Calculated properties

Q: What does SCAN give for a neutral germanium-on-selenium antisite (next to 3 Sb) in GeSb2Se2Te2 in R3m, No. 160 (28-atom cell, from the pure elements) (remark: doubtful: it includes the strain energy of another functional's geometry)?
A: The energy of formation is 1.0 eV.